Computed values

r2SCAN predicts that Tl2TeO4 (C2/c) (temperature: 300) has a largest principal value of the r2SCAN BTE lattice thermal conductivity tensor at 300 K of 1.61 W m-1 K-1, a lowest principal lattice thermal conductivity at 300 K from the phonon Boltzmann equation with r2SCAN force constants of 0.62 W m-1 K-1, a ratio of maximum to minimum directional lattice thermal conductivity at 300 K from the Boltzmann transport equation with the r2SCAN functional of 2.61, a κL (avg., isotopically pure, 300 K, r2SCAN-BTE) of 1.06 W m-1 K-1, a mean relative phonon linewidth at 300 K (r2SCAN) of 3.9 % and a proportion of the phonon thermal conductivity due to interband tunnelling at 300 K in r2SCAN of 17 %.
r2SCAN predicts that trigonal CaZn2P2 (P-3m1) has a largest principal value of the r2SCAN BTE lattice thermal conductivity tensor at 300 K of 7.08 W m-1 K-1, a κ-weighted median phonon MFP (r2SCAN, BTE, 300 K) of 49.3 nm, a κL (avg., isotopically pure, 300 K, r2SCAN-BTE) of 6.53 W m-1 K-1, a four-phonon contribution to the total scattering rate of heat-carrying phonons at 300 K (BTE, r2SCAN) of 7 % and a proportion of κ_lat remaining with grain-boundary scattering in 50 nm grains at 300 K (r²SCAN meta-GGA) of 51 %.
r2SCAN predicts that orthorhombic BaThO3 (Pnma) (temperature: 300) has a largest principal value of the r2SCAN BTE lattice thermal conductivity tensor at 300 K of 2.43 W m-1 K-1, a lowest principal lattice thermal conductivity at 300 K from the phonon Boltzmann equation with r2SCAN force constants of 2.29 W m-1 K-1, a ratio of maximum to minimum directional lattice thermal conductivity at 300 K from the Boltzmann transport equation with the r2SCAN functional of 1.06, a κL (avg., isotopically pure, 300 K, r2SCAN-BTE) of 2.38 W m-1 K-1, a mean relative phonon linewidth at 300 K (BTE, r2SCAN) of 4.7 % and a fraction of the phonon thermal conductivity carried by interband tunneling at 300 K (r2SCAN BTE) of 15 %.
r2SCAN gives monoclinic Li4CrO5 (C2/c) a largest principal value of the r2SCAN BTE lattice thermal conductivity tensor at 300 K of 11.65 W m-1 K-1, a κ-weighted median phonon MFP (r2SCAN, BTE, 300 K) of 26.5 nm, a κL (avg., isotopically pure, 300 K, r2SCAN-BTE) of 7.62 W m-1 K-1 and a four-phonon contribution to the total scattering rate of heat-carrying phonons at 300 K (BTE, r2SCAN) of 6 %.
r2SCAN gives LiHgGaF6 (P-31c) (temperature: 300) a largest principal value of the r2SCAN BTE lattice thermal conductivity tensor at 300 K of 2.67 W m-1 K-1, a lowest principal lattice thermal conductivity at 300 K from the phonon Boltzmann equation with r2SCAN force constants of 2.48 W m-1 K-1, a ratio of maximum to minimum directional lattice thermal conductivity at 300 K from the Boltzmann transport equation with the r2SCAN functional of 1.08, a κL (avg., isotopically pure, 300 K, r2SCAN-BTE) of 2.55 W m-1 K-1, a mean relative phonon linewidth at 300 K (r2SCAN) of 5.4 % and a proportion of the phonon thermal conductivity due to interband tunnelling at 300 K in r2SCAN of 19 %.
r2SCAN gives rhombohedral YAgO2 (R-3m) (temperature: 300, grain: 20) a largest principal value of the r2SCAN BTE lattice thermal conductivity tensor at 300 K of 20.14 W m-1 K-1, a κL (avg., isotopically pure, 300 K, r2SCAN-BTE) of 15.79 W m-1 K-1, a four-phonon contribution to the total scattering rate of heat-carrying phonons at 300 K (BTE, r2SCAN) of 25 % and a κ-weighted median phonon MFP (r2SCAN, BTE, 300 K) of 50.2 nm.
r2SCAN gives SrMoO4 (I41/amd) (temperature: 300) a largest principal value of the r2SCAN BTE lattice thermal conductivity tensor at 300 K of 4.32 W m-1 K-1, a lowest principal lattice thermal conductivity at 300 K from the phonon Boltzmann equation with r2SCAN force constants of 3.07 W m-1 K-1, a ratio of maximum to minimum directional lattice thermal conductivity at 300 K from the Boltzmann transport equation with the r2SCAN functional of 1.41, a κL (avg., isotopically pure, 300 K, r2SCAN-BTE) of 3.51 W m-1 K-1, a mean relative phonon linewidth at 300 K (BTE, r2SCAN) of 3.8 % and a fraction of the phonon thermal conductivity carried by interband tunneling at 300 K (r2SCAN BTE) of 9 %.
r2SCAN+rVV10 gives BaCuScS3 (Cmcm) (temperature: 300) a largest principal value of the r2SCAN BTE lattice thermal conductivity tensor at 300 K of 5.05 W m-1 K-1, a lattice thermal conductivity along the least conductive direction at 300 K (dispersion-corrected r2SCAN) of 3.02 W m-1 K-1, a r2SCAN+rVV10 anisotropy ratio (max/min) of the lattice thermal conductivity at 300 K of 1.7, a κL (avg., isotopically pure, 300 K, r2SCAN-BTE) of 3.83 W m-1 K-1, a mean fractional phonon linewidth ⟨Γ/ω⟩ at T = 300 K from vdW-corrected r²SCAN of 1.8 % and a four-phonon contribution to the total scattering rate of heat-carrying phonons at 300 K (BTE, r2SCAN) of 8 %.
r2SCAN predicts that orthorhombic Li2BeO2 (Pbcn) (temperature: 300) has a largest principal value of the r2SCAN BTE lattice thermal conductivity tensor at 300 K of 9.15 W m-1 K-1, a κL (avg., isotopically pure, 300 K, r2SCAN-BTE) of 7.59 W m-1 K-1, a mean relative phonon linewidth at 300 K (r2SCAN) of 3.0 %, a four-phonon contribution to the total scattering rate of heat-carrying phonons at 300 K (BTE, r2SCAN) of 13 % and a κ-weighted median phonon MFP (r2SCAN, BTE, 300 K) of 15.5 nm.
r2SCAN predicts that rhombohedral CsTa(BO3)2 (R-3m) (temperature: 300) has a largest principal value of the r2SCAN BTE lattice thermal conductivity tensor at 300 K of 2.36 W m-1 K-1, a minimum over directions of the r2SCAN lattice thermal conductivity (LTC) at 300 K of 0.54 W m-1 K-1, a κL,max/κL,min (r2SCAN, 300 K) of 4.4, a κL (avg., isotopically pure, 300 K, r2SCAN-BTE) of 1.76 W m-1 K-1, a mean relative phonon linewidth at 300 K (r2SCAN) of 6.4 % and a fraction of the phonon thermal conductivity carried by interband tunneling at 300 K (r2SCAN BTE) of 17 %.
r2SCAN predicts that Nb3VB4O16 (P-4m2) (temperature: 300, grain: 20) has a largest principal value of the r2SCAN BTE lattice thermal conductivity tensor at 300 K of 29.02 W m-1 K-1, a κL (avg., isotopically pure, 300 K, r2SCAN-BTE) of 25.03 W m-1 K-1, a four-phonon contribution to the total scattering rate of heat-carrying phonons at 300 K (BTE, r2SCAN) of 3 % and a κ-weighted median phonon MFP (r2SCAN, BTE, 300 K) of 75.7 nm.
r2SCAN gives chalcopyrite CuGaSe2 (temperature: 300) a largest principal value of the r2SCAN BTE lattice thermal conductivity tensor at 300 K of 8.73 W m-1 K-1, a κL (avg., isotopically pure, 300 K, r2SCAN-BTE) of 8.40 W m-1 K-1, a four-phonon contribution to the total scattering rate of heat-carrying phonons at 300 K (BTE, r2SCAN) of 15 % and a κ-weighted median phonon MFP (r2SCAN, BTE, 300 K) of 290.7 nm.